Computed values

At the r²SCAN level, NaTc3As2 [C2/m] shows a mass per unit volume of 7.14 g/cc, an energy above the convex hull of competing phases of -34 meV atom⁻¹, a cohesive energy of 4.58 eV atom⁻¹ and a DOS at E<sub>F</sub> of 0.45 per eV per atom.